Computed values

| Compound | Symmetry | Case | Functional | Result |
|---|---|---|---|---|
| trigonal NbSiC2 | P3m1 | +1% biaxial strain in the (0001) plane | LAK | calculated band gap 0.00 eV |
| HfCoSiGe | Pm | - | GGA-PBEsol | average distance from the Co site to its 7 nearest neighbors 2.450 Å |